First-principles data

SG4 predicts that CeNiCd in P-62m has an average volume per atom of 20 Å³ per atom.
PET-OMAD-S (machine-learned potential) gives the indium gallium phosphide In2Ga5P7 in R3m an average volume per atom of 22 Å³ per atom.